First-principles data

[HSE06 on r2SCAN geometries] InGaZnO4 in the amorphous phase, O atom (bonded to 1 In and 2 Ga at 1.88 to 2.08 Å), undefected host, quenched structure no. 3 (remark: such values missed their lab check; a learned potential made the glass): ¹⁷O quadrupole coupling constant (C_Q) = 3.16 MHz